crystal	symmetry	functional	formation energy from the elements [eV atom⁻¹]
Ca-Ni-Cu compound Ca4Ni3Cu	Pmm2, No. 25	DFT (r2SCAN)	-0.07
Sc3Hf3MnTe2	P-62m	DFT (r2SCAN)	-0.58
mercury phosphide (HgP2)	C2/m, No. 12	r2SCAN+rVV10	0.03
La5Ru2Ga	I4/mcm	DFT (r2SCAN)	-0.38